According to r2SCAN + T-matrix, nickel at the silicon position in zinc-blende Ge0.5Si0.5 (ordered structure, neutral charge state) (remark: not checked against measurements; rough, as its electronic state depends on the k-points; the real, disordered material conducts heat much less well) has a phonon frequency at the scattering resonance of 0.96 THz. According to r²SCAN, L12 Ir3Hf (remark: not checked against measurements) has a total Fermi surface area, summed over both spins of 36.2 Å⁻², an average carrier speed at the Fermi level of 6.28 ×10⁵ m/s and a density of states at the Fermi level of 0.667 states/(eV atom). According to scalar-relativistic Hartree-Fock, a single gas-phase pair of neutral F and In atoms (CM-frame energies, classical scattering off the repulsive wall of the lowest electronic state found) (remark: not checked against measurements) has a momentum-transfer cross section at 100 eV of 3.25 Å², a momentum-transfer cross section at 300 eV of 1.89 Å², a momentum-transfer cross section at 1000 eV of 0.936 Å² and a momentum-transfer cross section at 3000 eV of 0.433 Å². According to scalar-relativistic PBE0, an isolated pair of neutral Be and Na atoms (lowest electronic state found, relative to the separate atoms) (remark: not checked against measurements) has a pair potential V(r) at r = 0.25 Å of 708.3 eV, a pair potential V(r) at r = 0.3 Å of 497.9 eV, a pair potential V(r) at r = 0.35 Å of 371.8 eV, a pair potential V(r) at r = 0.4 Å of 280.9 eV, a pair potential V(r) at r = 0.45 Å of 211.3 eV and a pair potential V(r) at r = 0.5 Å of 159.1 eV. According to LAK on r2SCAN geometries, an O atom (bonded to 1 Ga and 3 Zn; 2.85 Å from the defect) at an O vacancy (charge 0; the missing O was bonded to 1 In, 1 Ga and 1 Zn; nearest metals Ga at 1.6 Å, Zn at 1.8 Å, In at 2.0 Å, Zn at 3.4 Å and Ga at 3.5 Å) in amorphous In-Ga-Zn-O (In:Ga:Zn = 1:2:1) (remark: such values missed their lab check; a learned potential made the glass) has a NQCC C_Q for ¹⁷O of -1.07 MHz. According to r²SCAN, an O atom (bonded to 3 In and 1 Ga; 2.89 Å from the defect) at interstitial H (charge -1; as H on metal; nearest metals Zn at 1.8 Å, In at 1.8 Å, Ga at 2.3 Å, Zn at 2.6 Å and In at 3.5 Å) in amorphous In-Ga-Zn-O (In:Ga:Zn = 3:1:2) (remark: not checked against measurements; a learned potential made the glass; usually not the lowest form at this charge; without the cell's charged background, about 0.2 eV higher per unit of positive charge; with the core hole its sign may differ) has an O 1s binding energy shift without final-state effects, relative to the O average in the defect-free film of 0.46 eV and an initial-state O 1s core-level binding energy shift relative to the same atom in the defect-free structure of -0.06 eV. At the r²SCAN level, a Ga atom (bonded to 4 O; 3.91 Å from the defect) at an O vacancy (charge +2; the missing O was bonded to 1 Ga and 2 Zn; nearest metals Zn at 2.1 Å, Zn at 3.1 Å, Zn at 3.3 Å, Zn at 3.4 Å and In at 3.4 Å) in amorphous InGaZnO4 of low density (5.24 g/cm³) (remark: such values missed their lab check; a learned potential made the glass; includes a lasting rearrangement of the glass) shows a ⁷¹Ga quadrupolar coupling constant C_Q of 24.1 MHz and an electric field gradient asymmetry parameter of 0.70. According to CCSD(T)//PBE0-D3(BJ), the gas-phase reaction Sc(nPr)3 → ScH(nPr)2 + propene (remark: not checked against measurements) has a reaction enthalpy at 298 K of 108.2 kJ mol⁻¹.